Simulation summary

| Compound | Space group | System | Method | Remark | Result |
|---|---|---|---|---|---|
| Ga8P7As | Fmm2 | neutral P interstitial, 32-atom cell | PBEsol | - | computed maximum gap around the Fermi energy 0.569 eV; computed highest occupied to lowest unoccupied eigenvalue gap 0.000 eV |
| Sn3Bi12S19Cl2 | P31m, #157 | far configuration | MS0 | doubtful: it includes the strain energy of another functional's geometry | pair interaction energy E_int (negative values indicate attraction) 0.289 eV |
| ordered Cs1.5Na0.5AuAs | Pm, #6 | - | PBEsol | - | volume per atom 33.1 Å³ per atom |
| HfTi2Se | - | (110) film, about 10 Å thick (on the ordered crystal's own axes), with V for the outermost Ti | r2SCAN | - | DOS near E_F (about ±0.2 eV) 0.706 states/eV per atom; spin polarization near E_F 4.88 %; largest local magnetic moment (spin contribution) 2.422 μ_B |
| intermetallic La2AgGa10 | C2/m, #12 | - | r²SCAN+D3(BJ)+SOC | - | DOS near E_F (about ±0.4 eV) 0.271 states/eV per atom |
| Y2RuIn3 | P63/mmc | neutral In-on-Ru antisite, 36-atom cell | HSE06 | - | DOS near E_F (about ±0.4 eV) 0.379 states/eV per atom |
| intermetallic ScCuIn(11-20) surface | P63/mmc, #194 | t_film = 4.5 Å | PBEsol | - | work function 4.21 eV |
| fergusonite YNbO4 | C2/c, #15 | - | PBEsol | - | polycrystalline shear modulus in the Voigt-Reuss-Hill approximation 68.37 GPa; Young's modulus E in the Hill approximation 178.8 GPa; VRH Poisson's ratio 0.307; v_L (polycrystal) 6.605 km/s; isotropic aggregate V_S 3.483 km/s; θ_D^el 505.4 K |